DFT results

With r²SCAN+rVV10, we obtain for Ag2S3 [Fdd2, no. 43] a density of 4.63 g/cc, an E_hull (compound itself excluded from the hull) of 114 meV per atom and a cohesive energy (E_coh) of 3.08 eV/atom.
With DFT-r2SCAN, we obtain for NdIr2Si2 [P4/nmm, no. 129] a density of 11.32 g/cc, an E_hull (compound itself excluded from the hull) of 26 meV per atom and a density of states at the Fermi level of 0.48 per eV per atom.